{"compound": "amorphous InGaZnO₄ with a low mass density of 4.75 g cm⁻³", "system": "Zn atom (bonded to 4 O; 3.02 Å from the defect) at an O vacancy (charge 0; the missing O was bonded to 1 In and 3 Zn; nearest metals Zn at 1.6 Å, In at 1.6 Å, Zn at 2.3 Å, Zn at 3.0 Å and Zn at 3.1 Å)", "method": "r2SCAN", "remark": "such values missed their lab check; a learned potential made the glass; includes a lasting rearrangement of the glass", "⁶⁷Zn quadrupole coupling constant (C_Q) [MHz]": -27.0, "electric-field-gradient (EFG) asymmetry η": 0.44}